We ran HSE06 with spin–orbit coupling on an indium arsenide/In0.375Al0.625As heterostructure grown on In0.5Al0.5As(001) and found that its conduction band step from InAs to In0.375Al0.625As is 0.872 eV, its valence band step from In0.375Al0.625As to InAs is 0.440 eV, its computed bandgap of InAs is 0.318 eV and its computed bandgap of In0.375Al0.625As is 1.63 eV.

In experiments on the interface of GaSb with AlSb, the conduction band offset is 0.5 eV (in size, superlattice, photoemission) and the valence band offset is 0.4 eV (in size, superlattice, photoemission). We ran HSE06 with spin–orbit coupling on an aluminum antimonide/gallium antimonide heterostructure grown on AlAs0.375Sb0.625(001) and found that its conduction band step from AlSb to GaSb is -0.0900 eV, its valence band step from GaSb to AlSb is -0.458 eV, its computed bandgap of AlSb is 1.24 eV and its computed bandgap of GaSb is 0.690 eV.

When an In0.8125Ga0.1875As0.1875Sb0.8125/In0.25Al0.375Ga0.375Sb heterostructure grown on In0.625Al0.375Sb(110) is calculated with HSE06 with spin–orbit coupling (remark: a layer has next to no gap), the conduction band step from In0.8125Ga0.1875As0.1875Sb0.8125 to In0.25Al0.375Ga0.375Sb is 0.440 eV, the valence band step from In0.25Al0.375Ga0.375Sb to In0.8125Ga0.1875As0.1875Sb0.8125 is 0.0131 eV, the computed bandgap of In0.8125Ga0.1875As0.1875Sb0.8125 is -0.00415 eV and the computed bandgap of In0.25Al0.375Ga0.375Sb is 0.449 eV.

We ran HSE06 with spin–orbit coupling on Ge/Si0.625Ge0.375 on Si0.1875Ge0.8125(110) and found that its conduction band step from Ge to Si0.625Ge0.375 is -0.209 eV, its valence band step from Si0.625Ge0.375 to Ge is 0.468 eV, its computed bandgap of Ge is 0.662 eV and its computed bandgap of Si0.625Ge0.375 is 0.922 eV.

We ran HSE06 with spin–orbit coupling on an Al0.8125Ga0.1875P0.375Sb0.625/GaP0.25Sb0.75 heterostructure grown on InP(001) and found that its conduction band step from Al0.8125Ga0.1875P0.375Sb0.625 to GaP0.25Sb0.75 is 0.00526 eV, its valence band step from GaP0.25Sb0.75 to Al0.8125Ga0.1875P0.375Sb0.625 is -0.514 eV, its computed bandgap of Al0.8125Ga0.1875P0.375Sb0.625 is 1.37 eV and its computed bandgap of GaP0.25Sb0.75 is 0.858 eV.

When an In0.0625Al0.1875Ga0.75Sb/aluminum antimonide heterostructure grown on Al0.5625Ga0.4375Sb(001) is calculated with HSE06 with spin–orbit coupling, the conduction band step from In0.0625Al0.1875Ga0.75Sb to AlSb is 0.386 eV, the valence band step from AlSb to In0.0625Al0.1875Ga0.75Sb is 0.382 eV, the computed bandgap of In0.0625Al0.1875Ga0.75Sb is 0.737 eV and the computed bandgap of AlSb is 1.50 eV.

Experiment gives the interface of AlP with GaP (zincblende) a valence band offset of 0.55 eV (GaP's edge is the higher). When a gallium phosphide/aluminum phosphide heterostructure grown on GaAs0.75P0.25(110) is calculated with HSE06 with spin–orbit coupling, the conduction band step from GaP to AlP is -0.426 eV, the valence band step from AlP to GaP is 0.585 eV, the computed bandgap of GaP is 1.94 eV and the computed bandgap of AlP is 2.10 eV.

We ran HSE06 with spin–orbit coupling on an In0.25Al0.75As/In0.125Al0.875As heterostructure grown on In0.25Al0.75As(001) and found that its conduction band step from In0.25Al0.75As to In0.125Al0.875As is -0.0990 eV, its valence band step from In0.125Al0.875As to In0.25Al0.75As is 0.0378 eV, its computed bandgap of In0.25Al0.75As is 1.93 eV and its computed bandgap of In0.125Al0.875As is 1.87 eV.